Computed values

compound & space group & case & functional & theoretical band gap [eV] \\
\hline
GaAl$_4$P$_4$Sb & C2 & - & HSE & 1.4 \\
intermetallic DyAl$_3$ & - & (111)-oriented film, thickness ~7 Å, Sc replacing the outermost Dy atoms & r²SCAN & 0.0 \\